Calculated properties

* AlInPSb (space group Cc, no. 9): LDA hole effective mass m$_h$* harmonically averaged over directions 0.135 m_0
* SrB$_2$C$_2$ (space group I4/mcm, no. 140): AM05 (remark: doubtful: the gap is so narrow that the bands may be inverted) hole effective mass m$_h$* harmonically averaged over directions 0.497 m_0
* KSnBr$_3$ (potassium tin tribromide) (space group Cmcm, no. 63): r²SCAN hole effective mass m$_h$* harmonically averaged over directions 0.554 m_0
* SbSeO (space group C2, no. 5): rVV10 hole effective mass m$_h$* harmonically averaged over directions 0.659 m_0, G$_{VRH}$ 13.87 GPa, modulus of elasticity (Hill average) 34.91 GPa, Poisson's ratio (Voigt–Reuss–Hill average) 0.258
* ScTlGeCl6 (space group P312): GGA-PBEsol hole effective mass m$_h$* harmonically averaged over directions 2.748 m_0, G$_{VRH}$ 6.10 GPa, modulus of elasticity (Hill average) 16.50 GPa, elastic stiffness coefficient c$_{11}$ 36.44 GPa, elastic stiffness coefficient c$_{12}$ 24.72 GPa
* Be$_2$LiNaP$_2$ (space group P$\bar{3}$m1, no. 164): r²SCAN hole effective mass m$_h$* harmonically averaged over directions 0.441 m_0, G$_{VRH}$ 44.39 GPa, modulus of elasticity (Hill average) 105.5 GPa, elastic stiffness coefficient c$_{11}$ 202.8 GPa, elastic stiffness coefficient c$_{12}$ 44.29 GPa
* ZnSr$_2$O$_2$I$_2$ (space group I4/mmm, no. 139), 2D sheet, 3-layer slab: r2SCAN+D3(BJ) hole effective mass m$_h$* harmonically averaged over directions 0.493 m_0
* Ag2CdP2S6 (space group C2/c): r2SCAN+D3(BJ) hole effective mass m$_h$* harmonically averaged over directions 1.151 m_0